First-principles data

Task: estimate the r²SCAN result for a (101)-oriented surface of monoclinic Zr5HfN3 (C2/m).
Answer: E_surf 2.1 J/m^2

Q: What does r2SCAN+rVV10 give for Ag2ZrF7 (Cmcm)?
A: The largest site-resolved magnetic moment is 0.63 Bohr magnetons, the magnetization is 0.00 T and the energy advantage of parallel spin alignment over the best alternative arrangement is -7 meV per magnetic atom.

Q: What does r2SCAN+rVV10 give for monoclinic TiHf2C2 (C2/m)?
A: The mass density is 10.23 g/cm³, the decomposition energy (negative if stable) is 50 meV/atom, the cohesive energy (E_coh) is 7.63 eV per atom and the density of states at the Fermi level is 0.33 per eV per atom.

Q: What does the study of adsorption in HSE06+D4 (starting from r2SCAN's structures) give for a (310)-oriented surface of tetragonal Ti4HfN4 (I4/m)?
A: The energy change on hydrogen adsorption using the HSE06 hybrid functional with Grimme's D4 dispersion is -0.815 eV.

Q: What does r²SCAN give for triclinic YLu7Gd8O24 (P-1) (remark: the magnetic order is undecided)?
A: The largest site-resolved magnetic moment is 6.85 Bohr magnetons, the magnetization is 0.00 T and the energy advantage of parallel spin alignment over the best alternative arrangement is -1 meV per magnetic atom.

Q: What does r2SCAN+rVV10 give for a (10-2)-oriented surface of monoclinic HgTeSe2 (P21/c)?
A: The E_surf is 0.3 J/m^2.

Q: What does r2SCAN+rVV10 give for a (130)-oriented surface of monoclinic AlSbI6 (C2/m)?
A: The E_surf is 0.1 J/m^2.

Q: What does r²SCAN give for hexagonal GaAuO2 (P63/mmc)?
A: The ΔH_f is -1.3 eV per atom.

Q: What does r²SCAN give for a (10-11)-oriented surface of rhombohedral Al2Co15Pr2 (R-3m)?
A: The E_surf is 1.8 J/m^2.

Task: estimate the r²SCAN result for a (111)-oriented surface of orthorhombic TlRbSe3 (Cmc21).
Answer: E_surf 0.2 J/m^2

Q: What does r2SCAN+U give for orthorhombic Ti2GdNaO6 (Pmn21)?
A: The theoretical minimum direct band gap is 3.03 eV and the theoretical fundamental gap including spin–orbit effects is 2.95 eV.

Q: What does GGA-PBEsol give for orthorhombic InPdSr (Pnma)?
A: The net spin moment is 0.0 Bohr magnetons per atom.